crystal; space group; system; functional; result
MgPb4SSe4; I4/m; at 1.5 GPa; HSE06; "computed lowest direct band-gap energy E_dir 1.437 eV; directional harmonic mean hole mass ⟨1/m_h*⟩⁻¹ 0.200 mₑ"
B6As5Sb; Cm; +2% biaxial strain in the (001) plane; HSE06; "computed lowest direct band-gap energy E_dir 1.670 eV; strain-induced change in total energy 11.04 meV atom⁻¹; ⟨σ_∥⟩ (tension positive) 5.976 GPa"
PbCd2ZnSe4; Cm; -; PBEsol; computed lowest direct band-gap energy E_dir 0.966 eV
AuAsS4; C2/c; -; r2SCANh; computed lowest direct band-gap energy E_dir 1.698 eV
Ga4AlBP4Sb2; Cm; -; HSE06; "computed lowest direct band-gap energy E_dir 1.651 eV; directional harmonic mean hole mass ⟨1/m_h*⟩⁻¹ 0.212 mₑ"
post-perovskite CaPtO3; -; +0.75% shear strain between [100] and [010]; r2SCAN; computed lowest direct band-gap energy E_dir 1.671 eV
Cd3Zn3TeS3Se2; Cm; -; r2SCAN; computed lowest direct band-gap energy E_dir 1.231 eV
GaBAs2; P-4m2; -; M05-2X; computed lowest direct band-gap energy E_dir 3.512 eV